Computed values

formula & case & functional & remark & result \\
\hline
InGaZnO4 (R3m) with B on 11.1% of the Ga sites (1.4×10²¹ cm⁻³) & crystal with Ga and Zn in separate layers, periodic array of neutral dopants, at the undoped r2SCAN lattice, site symmetry m, no spin-orbit coupling & LAK on r²SCAN geometries & not checked against measurements; another form is close in energy, and other methods may prefer it & host-core-aligned shift of the conduction band minimum (CBM) with doping -0.040 eV; fraction of spectral weight preserved at the conduction band edge 92 %; B character of the CBM 0.9 % \\
3C polytype of SiC (F-43m) with magnesium substituting for 6.25% of the silicon at a dopant density of 3.0×10²¹ cm⁻³ & periodic array of neutral dopants, at the undoped r2SCAN lattice, no spin-orbit coupling & r2SCAN & not checked against measurements; its carriers are neither clearly free nor bound & host-core-aligned shift of the conduction band minimum (CBM) with doping 0.197 eV; fraction of spectral weight preserved at the conduction band edge 96 %; Mg character of the CBM 1.7 %; E$_{c}$(minority spin) − E$_{c}$(majority spin) 0.028 eV \\
cubic BN (F-43m) with Mg on 1.56% of the B sites (1.3×10²¹ cm⁻³) & periodic array of neutral dopants, at the undoped r2SCAN lattice, no spin-orbit coupling & TASK on r²SCAN geometries & not checked against measurements; its carriers are neither clearly free nor bound & host-core-aligned shift of the conduction band minimum (CBM) with doping 0.033 eV; fraction of spectral weight preserved at the conduction band edge 98 %; Mg character of the CBM 0.9 %; E$_{c}$(minority spin) − E$_{c}$(majority spin) 0.001 eV \\
ZnO:Mn (P63mc, [Mn] = 1.2×10²¹ cm⁻³, 2.78% of Zn sites) & periodic array of neutral dopants, at the undoped r2SCAN lattice, no spin-orbit coupling & HSE06 on r²SCAN geometries & not checked against measurements & host-core-aligned shift of the conduction band minimum (CBM) with doping 0.028 eV; fraction of spectral weight preserved at the conduction band edge 99 %; Mn character of the CBM 1.1 %; E$_{c}$(minority spin) − E$_{c}$(majority spin) 0.035 eV \\
crystalline germanium (Fd-3m) with 6.8×10²⁰ cm⁻³ of manganese impurities occupying 1.56% of the lattice sites & periodic array of neutral dopants, at the undoped r2SCAN lattice, no spin-orbit coupling, conduction band edge taken at L & r2SCAN & not checked against measurements; its carriers are neither clearly free nor bound & host-core-aligned shift of the conduction band minimum (CBM) with doping 0.087 eV; fraction of spectral weight preserved at the conduction band edge 87 %; Mn character of the CBM 1.2 %; E$_{c}$(minority spin) − E$_{c}$(majority spin) -0.019 eV \\
W-site-doped 2H-WS$_{2}$ (P63/mmc) with an atomic ratio Sn/(W + Sn) of 4.17% (7.7×10²⁰ cm⁻³) & bulk layered crystal, periodic array of neutral dopants, at the undoped r2SCAN+rVV10 lattice, no spin-orbit coupling & LAK on r²SCAN+rVV10 geometries & not checked against measurements; its carriers are neither clearly free nor bound & host-core-aligned shift of the conduction band minimum (CBM) with doping 0.032 eV; fraction of spectral weight preserved at the conduction band edge 90 %; Sn character of the CBM 2.4 % \\